Calculated properties

Calculations on the nearest metal to an H on metal at an O vacancy holding two H (charge 0) in amorphous InGaZnO4 (cooled at 270 K/ps) with HSE06 ΔSCF on r2SCAN geometries (remark: not checked against measurements; a learned potential made the glass; some sites include a lasting rearrangement of the glass) yield a core-level Ga 2p binding-energy shift (relative to its element's mean in the defect-free film, mean over 8 sites where that is Ga) of 0.10 eV, a core-level Ga 2p binding-energy shift (relative to its element's mean in the defect-free film, lowest of 8 sites where that is Ga) of -0.13 eV, a core-level Ga 2p binding-energy shift (relative to its element's mean in the defect-free film, highest of 8 sites where that is Ga) of 0.39 eV, a scatter (1σ) of the core-level Ga 2p binding-energy shift (over 8 sites where that is Ga) of 0.16 eV, a core-level Zn 2p binding-energy shift (relative to its element's mean in the defect-free film, mean over 5 sites where that is Zn) of 0.13 eV and a core-level Zn 2p binding-energy shift (relative to its element's mean in the defect-free film, lowest of 5 sites where that is Zn) of 0.04 eV.
Calculations on a Ga atom (neighbours O at 1.79, 1.83, 1.88 and 1.90 Å; nearest metal In at 2.91 Å) in amorphous In-Ga-Zn oxide (In:Ga:Zn = 1:2:1) (defect-free, quenched sample 3) with HSE06 ΔSCF on r2SCAN geometries (remark: not checked against measurements; a learned potential made the glass) yield a core-level Ga 2p binding-energy shift (relative to its element's mean in the defect-free film) of -0.02 eV.
With HSE06 ΔSCF on r2SCAN geometries, we obtain for a Ga atom (with a share of the trapped electrons; neighbours O at 1.86, 1.88 and 1.98 Å; nearest metal Ga at 2.38 Å; 1.7 Å from the defect) at an O vacancy holding one H (charge -1; as H on metal; the missing O was bonded to 2 Ga and 2 Zn; nearest metals Ga at 1.4 Å, Ga at 1.7 Å, Ga at 2.1 Å, Ga at 3.0 Å and Ga at 3.6 Å) in amorphous Ga-Zn-O with Ga:Zn = 5:1 (remark: not checked against measurements; a learned potential made the glass; metals trap two of the electrons, and in HSE06 such forms are almost never as stable as charge +1; without the cell's charged background, about 0.2 eV higher per unit of positive charge) a core-level Ga 2p binding-energy shift (relative to its element's mean in the defect-free film) of -0.54 eV.
With HSE06 ΔSCF on r2SCAN geometries, we obtain for a Ga atom (with a share of the trapped electrons; neighbours O at 1.88, 1.90 and 1.93 Å; nearest metal In at 2.69 Å; 1.7 Å from the defect) at an O vacancy holding one H (charge -1; as H on metal; the missing O was bonded to 1 In and 2 Ga; nearest metals Ga at 1.7 Å, Ga at 1.9 Å, In at 2.0 Å, In at 3.2 Å and Ga at 3.2 Å) in amorphous In-Ga-O with In:Ga = 3:1 (remark: not checked against measurements; a learned potential made the glass; it may ionize in a larger cell; metals trap two of the electrons, and in HSE06 such forms are almost never as stable as charge +1; without the cell's charged background, about 0.2 eV higher per unit of positive charge) a core-level Ga 2p binding-energy shift (relative to its element's mean in the defect-free film) of -0.81 eV.